DFT results

V3GeS8 in Immm by r²SCAN (remark: doubtful: the cell and its end members may not have kept one structure) → mixing enthalpy with respect to P42/mnm VS₂ and P42/mnm GeS₂ -49.04 meV per atom
VGeS₄ in I4₁md by r²SCAN+D3(BJ) (remark: doubtful: the cell and its end members may not have kept one structure) → mixing enthalpy with respect to P42/mnm VS₂ and P42/mnm GeS₂ -7.804 meV per atom